Crystal; Symmetry; System; Method; Result
trigonal In3AgLa2; P3m1, #156; under 3 GPa pressure; MS1; density of states within about 0.2 eV of the Fermi level 0.181 states/eV per atom
cubic Ir3Sc; Pm-3m, #221; in the TiIr3 lattice; HSEsol; "density of states within about 0.2 eV of the Fermi level 0.751 states/eV per atom; mean Fermi velocity 4.903 10⁵ m/s"
tetragonal Rh2Mo5Ta; P-4m2, #115; in the TaV5Rh2 lattice; OFR2; density of states within about 0.2 eV of the Fermi level 1.079 states/eV per atom
tetragonal Nb3P2; P4/mbm, #127; -; optB88-vdW; density of states within about 0.2 eV of the Fermi level 0.646 states/eV per atom
ScCu3; Fm-3m; on the lattice of ScZn3; PBEsol; "density of states within about 0.2 eV of the Fermi level 0.669 states/eV per atom; mean Fermi velocity 5.135 10⁵ m/s"
orthorhombic AgPt3; Cmmm, #65; -; PBEsol; "density of states within about 0.2 eV of the Fermi level 0.865 states/eV per atom; mean Fermi velocity 4.870 10⁵ m/s"
tetragonal Pd2Zr; I4/mmm, #139; -; LDA; "density of states within about 0.2 eV of the Fermi level 0.624 states/eV per atom; mean Fermi velocity 3.759 10⁵ m/s"
rhombohedral YLaSiSe; R3m, #160; in the LaYGeSe lattice; PBEsol; "density of states within about 0.2 eV of the Fermi level 0.317 states/eV per atom; mean Fermi velocity 3.600 10⁵ m/s; Drude plasma energy (mean over directions) 1.950 eV; Drude plasma energy (in the basal plane) 2.117 eV; Drude plasma energy (along c) 1.563 eV; resistivity times mean free path, ρλ (mean over directions) 52.60 10⁻¹⁶ Ω m²"